DFT results

According to detailed balance with unit sticking on optB88-vdW//rev-vdW-DF2, Al(Me-amd)(C2H5)2 adsorbed on RuAl(100) with Al termination (Me-amd: N,N'-dimethylacetamidinate) (remark: the same calculation in rev-vdW-DF2 missed its lab check on binding energies) has a lg(k_des/s⁻¹) at T = 200 °C of 1.7.
According to detailed balance with unit sticking on optB88-vdW//rev-vdW-DF2, AlH2(CH3) adsorbed on Al/Cu-terminated θ-CuAl2(101) (remark: the same calculation in rev-vdW-DF2 missed its lab check on binding energies) has a lg(k_des/s⁻¹) at T = 200 °C of 1.1, a lg(k_des/s⁻¹) at T = 300 °C of 3.8 and a lg(k_des/s⁻¹) at T = 400 °C of 5.8.